Formula; Method; Remark; Result
Pm-3m Cu3Au(111) on P-3m1 La2O2Se(0001); r2SCAN+rVV10; this method failed a lab check: work of separation; ideal work of separation 0.982 J/m²
cubic Si(100) with a monoclinic LaTaO4(100) overlayer, lattice match 3; r2SCAN+rVV10; -; "ideal work of separation 0.973 J/m²; d_min (film–substrate) 1.73 Å; interface dipole barrier -2.08 eV"
Fm-3m Au(111) on Pmmn Cu3Ge(100), fit 3; r2SCAN+rVV10; -; "ideal work of separation 2.30 J/m²; d_min (film–substrate) 2.54 Å; contact potential difference 0.315 eV"
wurtz-stannite Cu2HgSiS4(110) with an orthorhombic Nb2B3(010) overlayer; r2SCAN+rVV10; this method failed a lab check: work of separation; ideal work of separation 2.15 J/m²
Fm-3m Cu(111) on Pnma ThS2(001); r2SCAN+rVV10; this method failed a lab check: work of separation; ideal work of separation 1.39 J/m²
Fm-3m YN(100) on P4/mmm K2PtCl4(201), fit 2; r2SCAN+rVV10; -; "ideal work of separation 0.332 J/m²; d_min (film–substrate) 2.92 Å; interface dipole barrier 0.0607 eV"
cuprite Cu2O(111) with an orthorhombic InVO4(011) overlayer; r2SCAN+rVV10; -; "ideal work of separation 1.17 J/m²; d_min (film–substrate) 1.80 Å; interface dipole barrier 0.562 eV"
cubic InAs(110) with a monoclinic TaAs2(100) overlayer; r2SCAN+rVV10; this method failed a lab check: work of separation; ideal work of separation 1.11 J/m²